DFT results

crystal; space group; system; theory; ionization potential [eV]
O9SrV4; P4/n; (100)-oriented surface, O termination above VO, from the bulk band edges; HSE06 hybrid DFT; 8.16